DFT results

- ZrSc3 [P-6m2, hexagonal], Na(Zr) center, 1/9 substitution: vdW-DF2 (remark: doubtful: it includes the strain energy of another functional's geometry) substitution energy 1.14 eV
- V5Ti [C2/m, monoclinic], Sc(Ti) center, 1/4 substitution: MS-PBEl (remark: doubtful: it includes the strain energy of another functional's geometry) substitution energy 1.01 eV